r2SCAN predicts that an O atom (bonded to 2 In, 1 Ga and 1 Zn; 2.94 Å from the defect) at an O vacancy holding one H (charge +1; as H on metal; the missing O was bonded to 3 In and 1 Zn; nearest metals Zn at 2.1 Å, In at 2.1 Å, In at 2.6 Å, In at 2.8 Å and Ga at 3.0 Å) in non-crystalline InGaZnO4 (remark: such values missed their lab check; a learned potential made the glass; the structure isn't a minimum in HSE06) has a C_Q (e²qQ/h) of ¹⁷O of 2.15 MHz and an electric field gradient asymmetry parameter of 0.20.